Computed values

According to DFT (r2SCAN), beta-TiCu4 has a plasma frequency of 3.29 eV, a rms Fermi velocity of 3.28 ×10⁵ m/s, a resistivity times mean free path of 16.3 ×10⁻¹⁶ Ω m², a lowest plasma frequency of 3.00 eV, a highest plasma frequency of 3.78 eV and a resistivity times mean free path along best axis of 12.8 ×10⁻¹⁶ Ω m².